DFT results

Ba2LaGaTe5 in Cmc21 was studied in r²SCAN+rVV10, where its energy of formation equals -1.58 eV/atom.